DFT results

r²SCAN+rVV10 with HSE06 band edges predicts that cubic Yb(111) on an anti-K2NiF4-type Ca4P2O(001) substrate (remark: this method failed a lab check: a barrier's change between two metals on one substrate) has a Schottky barrier to the conduction band of 0.121 eV and a Schottky barrier to the valence band of 1.91 eV. r²SCAN+rVV10 with HSE06 band edges predicts that hexagonal NbSe2(0001) on an orthorhombic SrZnO2(001) substrate (remark: this method failed a lab check: a barrier's change between two metals on one substrate) has a Schottky barrier to the conduction band of 2.53 eV and a Schottky barrier to the valence band of 1.33 eV. r²SCAN+rVV10 with HSE06 band edges predicts that P6/mmm TaB2(0001) on P-3m1 PtS2(0001) (remark: this method failed a lab check: a barrier's change between two metals on one substrate) has a Schottky barrier to the conduction band of 0.701 eV and a Schottky barrier to the valence band of 0.498 eV. r²SCAN+rVV10 with HSE06 band edges predicts that P63/mmc Be(10-11) on P-4m2 InGaP2(100) [zincblende (110)], fit 3 (remark: this method failed a lab check: a barrier's change between two metals on one substrate) has a Schottky barrier to the conduction band of 0.507 eV and a Schottky barrier to the valence band of 1.27 eV.